DFT results

bare β-Ga2O3(010), surface Ga atom (bonded to 4 O; 0.7 Å below the adsorbate-free surface's top heavy atom) beside intact adsorbed MoF6, coverage 0.73 per nm²
functional: PBEsol ΔSCF on r²SCAN+rVV10 geometries
remark: its lab check passed, but had no case like this; the surface is metastable, as it has a lower form; partly dissociated, with a bond stretched by over 18%; at best metastable, as a reacted form is lower; a bond of the surface opens
Ga 2p3/2 binding energy shift relative to the substrate peak: 0.50 eV